Calculated properties

HSE06 run on Ga3AlP4 in P-43m, As on P's site, an ordered alloy finished: sole stable charge state = 0.00 e
transition-state theory on rev-vdW-DF2//r²SCAN+rVV10 run on α-cristobalite SiO2(101) with 4.9 single silanols per nm², reaction O-Co(iPr-amd)* + NH3 → O-Co(NH2)* + HiPr-amd (co-reactant's ligand exchange; following O-H* + Co(iPr-amd)2 → O-Co(iPr-amd)* + HiPr-amd; the grafted Co is bonded to one O and one OH of the surface; iPr-amd = N,N'-diisopropylacetamidinato), 1.63 nm² cell (remark: r2SCAN+rVV10 missed its lab check on barriers; a barrierless path may exist; the products lie above the transition state; the reference surface isn't in its lowest form; the reference surface relaxed to a lower form) finished: log10[k(400 °C)/s⁻¹], starting from the adsorbed state = 8.2
ωB97X-D3(BJ) run on transition state for gas-phase ligand exchange between RuHF4 and SiH4 to give RuH2F3 and SiH3F, on the doublet potential energy surface (remark: spin-contaminated) finished: r(Ru–F) for the bond being broken = 1.97 Å, Ru–F Mayer BO (bond being broken) = 0.52, r(Si–H) for the bond being broken = 1.62 Å, Si–H Mayer BO (bond being broken) = 0.49, Ru···H separation in the nascent bond = 1.79 Å, Mayer bond order of the forming Ru-H bond = 0.46
r²SCAN + T-matrix run on C in Fd-3m, No. 227, substitutional Er, q = -1 (remark: not checked against measurements) finished: lowest resonant phonon-scattering frequency, sharp or broad, from the scattering phase shifts = 3.0 THz
PBEsol run on polar orthorhombic (Pca21) ZrO2 with Al on 6.25% of the cation sites and Cl on 3.12% of the anion sites, stress-free, one quasi-random Zr30Al2O62Cl2 cell, uniform polarization reversal with oxygen crossing the cation planes, through Pbcm (remark: not checked against measurements) finished: polarization reversal barrier = 123.2 meV per formula unit, energy offset of the reversed-polarization state from the starting state, without dopant migration = 0.3 meV per formula unit, Ps along c (ΔP/2) = 73.0 μC/cm²
r2SCAN run on wurtzite Zn0.67Mg0.33O with Ca on 16.7% of the cation sites, stress-free, one quasi-random Zn24Mg16Ca8O48 cell, single domain (remark: not checked against measurements) finished: piezoelectric tensor component e33 = 1.74 C/m², piezoelectric tensor component e31 = -0.62 C/m², piezoelectric tensor component e15 = -0.41 C/m², e31,f = -1.88 C/m²
harmonic transition-state theory on r²SCAN+rVV10//rev-vdW-DF2 run on bond-breaking step HCHO* → HCO* + H* on chlorine-precovered ruthenium (0001), 5.9 Cl nm⁻², 1.02 nm² of surface per periodic cell (remark: the same calculation in rev-vdW-DF2 missed its lab check on clean surfaces' barriers; any barrier to entering the layer is left out) finished: log10 of the reactive uptake coefficient at 300 °C, excluding site blocking by the layer = 0.0
HSE06 run on ordered Hf0.5Zr0.5O2 in Pc, No. 7, pair made of an Y atom occupying a Zr lattice site and an O vacancy, polar orthorhombic phase, Hf and Zr in alternate (001) planes, charge 0, spin 1/2, on the O site with 1 Hf and 2 Zr at a mean 2.11 Å, about C1 symmetry, nucleus: Y with 7 O at 2.20 to 3.00 Å, part of the defect, 3.82 Å from the atom with the most spin finished: site spin magnetisation (Voronoi-cell integration) = 0.200 electrons, s-orbital spin population in the atom's PAW sphere = 0.014 electrons, site-projected net spin of p character (PAW sphere) = 0.043 electrons, d-orbital spin population in the atom's PAW sphere = 0.057 electrons, atomic f spin population ρf (PAW sphere) = 0.003 electrons
r²SCAN+rVV10 run on Sc,W-codoped polar orthorhombic ZrO2 (Pca2₁) with 6.25% Sc and 3.12% W on the cation sites, σ = 0, single SQS configuration, Zr29Sc2WO64 finished: V/N_cation = 33.73 Å³, mean polar off-site displacement of the anion sublattice from fluorite = 0.283 Å
r²SCAN+rVV10 run on HBr-adsorbed rutile SnO2(110) (surface density 1.6 HBr nm⁻², no preadsorbed species), simulation cell with a 1.29 nm² cross-section parallel to the surface (remark: sensitive to the slab's thickness) finished: Q_Bader (mean, before modification) of surface O that ends up bonded to 1 added H = -1.22 e, mean atoms-in-molecules (AIM) Bader charge after the modification for surface O having 1 added H in its coordination shell = -1.27 e, mean interatomic distance, prior to modification, along the O–Sn back bonds that stay intact, for surface O binding 1 added H = 1.978 Å, mean bond distance from surface O carrying 1 added H to its back-bonded Sn neighbours, intact bonds, after modification = 2.105 Å
G0W0@ωB97X-D3(BJ)//ωB97X-D3(BJ) run on gaseous IrCp(CO)(NCMe), name: (acetonitrile)(carbonyl)(cyclopentadienyl)iridium (remark: not checked against measurements) finished: vertical ionization energy from occupied level 13 (counted from the HOMO, degenerate levels as one) = 15.1 eV, vertical ionization energy from occupied level 14 (counted from the HOMO, degenerate levels as one) = 15.4 eV, vertical ionization energy from occupied level 15 (counted from the HOMO, degenerate levels as one) = 15.9 eV, vertical ionization energy from occupied level 16 (counted from the HOMO, degenerate levels as one) = 16.7 eV, vertical ionization energy from occupied level 17 (counted from the HOMO, degenerate levels as one) = 18.1 eV, vertical ionization energy from occupied level 18 (counted from the HOMO, degenerate levels as one) = 18.4 eV
RPBE//rev-vdW-DF2 run on TiCpCl2 adsorbed on Si/Ti-terminated Ti5Si3(0001) (remark: the same calculation in rev-vdW-DF2 missed its lab check; the program warned about an electronic state; an adsorbate's ring lies on the surface, and has nearly left its metal) finished: formation energy w.r.t. Ti(s) + CH4(g) + HCl(g) + H2(g) = 1.52 eV
optB86b-vdW on r²SCAN geometries run on vanadium nitride VN in P-6m2, No. 187, Pt impurity, element-rich limits at μi = μi(pure element) or where a vacancy formation energy reaches zero, other compounds neglected (remark: the same calculation in r2SCAN missed its lab check; this route is in doubt) finished: activation energy for V-vacancy-mediated diffusion at equilibrium under V-rich conditions, referenced to the most stable site = 6.82 eV, equilibrium activation energy Q for diffusion via V vacancies in the N-rich limit, measured from its lowest-energy site = 4.08 eV
HSE06 run on zincblende AsB, pair made of a Si atom occupying a B lattice site and a B vacancy, ground-state structure at each charge state q (remark: not checked against measurements) finished: lowest principal value of the elastic dipole tensor for q = -1, EF = E_VBM (positive = expansive) = 2.6 eV, intermediate principal double-force moment of the defect (elastic dipole, positive = expansive), charge -1, Fermi level at the top of the valence band = 12.4 eV, P_max(q = -1, EF = E_VBM), largest eigenvalue of the elastic dipole tensor (positive = expansion) = 14.3 eV
LC-ωPBE-D3(BJ)/SMD//B3LYP-D4 run on aqueous oxidation of the Si-H bond of Si-H on the dimer of a nine-atom cage cut from Si(100) and capped with H (a cluster model of silicon) by H2O2, 1 M etchant plus 3 more explicit water molecules, one-step oxidation channel, not the lowest channel identified (remark: this method missed its lab check) finished: ΔG‡(25 °C, largest rise from reactants or any earlier minimum) = 164.7 kJ mol⁻¹
r2SCAN run on Ta in P42/mnm, No. 136, Ir impurity (remark: this method missed its lab check) finished: activation energy for interstitial diffusion at equilibrium, referenced to the most stable site = 4.54 eV
HSE06 run on MgO in Fm-3m, Li on Mg's site next to N on O's site, charge +1, spin 1/2, about C1 symmetry, nucleus: O with 5 Mg at 2.02 to 2.07 Å and 1 Li at 2.30 Å, 2.73 Å from the atom with the most spin (remark: this charge is never the stable one) finished: site-projected net spin of p character (PAW sphere) = 0.020 electrons
RPBE on r²SCAN geometries run on molybdenum nitride Mo2N in I41/amd, No. 141, Sb atom occupying a N lattice site (remark: not checked against measurements; the host's order may not be its lowest; the perfect host can distort, which makes this less sure) finished: Sb impurity formation energy, referenced to bulk Sb and N2 = 7.47 eV
PBE0-D3(BJ)/SMD//B3LYP-D4 with no outer waters run on aqueous conversion of [Ge(C3H2O4)(H2O)] (trigonal pyramidal, singlet, ligand bound by 2 carboxyl O) to [Ge(C3H3O4)(OH)(H2O)] (trigonal pyramidal, singlet, ligand bound by 1 carboxyl O, protonated at carboxyl O), balanced by liquid water; ligand, in any protonation state: malonate (remark: not checked against measurements) finished: standard Gibbs energy change at 25 °C = 14.1 kJ mol⁻¹
r2SCAN run on Si in Fd-3m, Co on Si's site at the perfect 60° dislocation, Burgers vector 1/2⟨110⟩, line along ⟨110⟩, glide plane (111), core structure: glide set, with a 5/7 ring and its core atoms paired along the line, one defect per 15.4 Å of line (remark: this method missed its lab check; the clean dislocation would itself be charged) finished: segregation energy from the bulk (charge state -1) to the dislocation core (charge state 0), Fermi level at mid-gap, sign chosen so that positive means attraction = 1.59 eV
rev-vdW-DF2 run on vertically stacked bilayer of HfSSe over HfSe2 (HfSSe ordered Se-Hf-S from below) in AbC AbC stacking, stacking notation starts at the bottom, capitals mark anions, common in-plane lattice imposed on the layers (remark: not checked against measurements) finished: vacuum-aligned VBM (upper-side vacuum) = -5.558 eV, conduction band minimum relative to the top vacuum level = -5.201 eV
r2SCAN run on a-In–Ga–Zn–O with cation ratio In:Ga:Zn = 1:3:6, O atom (bonded to 1 In, 1 Ga and 2 Zn; to 1 In, 1 Ga and 1 Zn without the defect; 2.98 Å from the defect) at an O vacancy (charge +2; the missing O was bonded to 1 Ga and 2 Zn; nearest metals Zn at 2.3 Å, Zn at 2.4 Å, Zn at 2.9 Å, Ga at 3.0 Å and Ga at 3.1 Å) (remark: not checked against measurements; a learned potential made the glass; includes a lasting rearrangement of the glass; without the cell's charged background, about 0.2 eV higher per unit of positive charge; with the core hole its sign may differ) finished: initial-state O 1s core-level binding energy shift relative to the O average in the defect-free film = 0.33 eV, O 1s binding energy shift in the initial-state approximation, relative to the same atom without the defect = 0.57 eV
r2SCAN run on Ti in P63/mmc, No. 194, interstitial Li atom (remark: not checked against measurements) finished: solution energy of Li relative to bulk Li = 2.77 eV
r²SCAN+rVV10 with HSE06 band edges run on B1 PbSe, interstitial Pd atom (remark: a lower state may be missing; a further charge may be stable; this method missed its lab check) finished: sole stable charge state = 0.00 e
optB86b-vdW on r²SCAN geometries run on Nb in Im-3m, No. 229, Li diffusion by exchange with a vacancy, on the Nb sublattice, in a pair with one Nb vacancy (remark: not checked against measurements) finished: activation energy for migration in three dimensions = 0.61 eV, peak energy of the highest impurity–vacancy exchange step, measured from the most strongly bound impurity–vacancy pair = 0.32 eV, binding energy of the solute–vacancy pair (positive values mean binding) = 0.22 eV
r²SCAN+rVV10 run on glassy GeSe, reaction Ge-Ge + H2 → Ge-H + H-Ge of one molecule with one Ge-Ge bond, at one 2.65 Å bond picked for a low transition state, with the attacked Ge bonded to 2 Se and 2 Ge, and the leaving Ge to 2 Se and 2 Ge at angles of 92°, 114° and 116° to the bond, at the transition state (remark: a learned potential made the glass) finished: imaginary wavenumber ν̃‡ with the spectator glass atoms fixed = 75 cm⁻¹, interatomic distance between the attacked and leaving germanium atoms = 4.16 Å, separation between the Ge under attack and the incoming molecule's attacking H = 2.18 Å, distance between the attacking H of the molecule and the transferred H = 0.80 Å, leaving Ge–transferred H separation = 2.11 Å
DD-RSH-CAM run on MgZn7Se8 in F-43m, Mn on Mg's site, an ordered alloy (remark: this method missed its lab check) finished: sole stable charge state = 0.00 e
DD-PBE0 on HSE06 geometries run on aluminum nitride AlN, pair made of a Ti atom occupying an Al lattice site and a Zn atom occupying an Al lattice site, charge +1, spin 1/2, about Cs symmetry, nucleus: Ti with 4 N at 1.89 to 1.93 Å, part of the defect, 4.95 Å from the atom with the most spin (remark: transition-metal guests' couplings missed their lab check) finished: A_iso(⁴⁷Ti) = -2.14 MHz, dipolar hyperfine constant T for ⁴⁷Ti (A∥ = a_iso + 2T) = -0.20 MHz
DD-PBE0 + transition-state theory with r²SCAN prefactors run on interstitial H in amorphous In-Si oxide (In:Si = 14:1), 152-atom sample no. 3 (remark: a learned potential made the glass; the activation energy is too high, to judge by measurements on In-Ga-Zn oxides) finished: log10 of the defect diffusivity in cm²/s, charge +1, 100 °C = -18.5, log10 of the defect diffusivity in cm²/s, charge +1, 200 °C = -14.8, log10 of the defect diffusivity in cm²/s, charge +1, 300 °C = -12.5, log10 of the defect diffusivity in cm²/s, charge +1, 400 °C = -10.8
r2SCAN run on V_N–O pair near the Si3N4/GaN heterointerface on the polar faces, 1.2 Å deep in a-Si3N4 on Ga-face GaN (0001), interface 1 (remark: one site in one model; not checked against measurements) finished: binding energy Eb referenced to an isolated O atom, positive for a bound state, with the defect charge unchanged at +1 = 8.92 eV, binding energy relative to an isolated O atom (positive if bound) with the Fermi level at the valence band maximum of GaN = 8.42 eV, O removal energy referenced to the free atom at EF = (Ec + Ev)/2 of GaN (positive if bound) = 8.92 eV, O binding energy relative to the gas-phase atom (positive when bound, electron chemical potential at the GaN CBM) = 8.63 eV
r²SCAN+rVV10 run on TaCl5 on W(110) bearing a (2×1) half layer of O at threefold sites, adsorbed without dissociation, 0.88/nm² (remark: at best metastable, as a reacted form is lower in r2SCAN+rVV10) finished: net Bader charge of the adsorbate = -0.13 e, adsorbate-induced work function change = -0.18 eV
optB88-vdW//rev-vdW-DF2 run on CF3CHCHC(CF3)O on the Al/Cu-terminated (101) facet of the θ phase of CuAl2 (remark: the same calculation in rev-vdW-DF2 missed its lab check on binding energies; the surface itself rearranges) finished: harmonic Gibbs free energy of adsorption at 10 Pa and 200 °C = -0.94 eV, harmonic Gibbs free energy of adsorption at 10 Pa and 300 °C = -0.63 eV, harmonic Gibbs free energy of adsorption at 10 Pa and 400 °C = -0.33 eV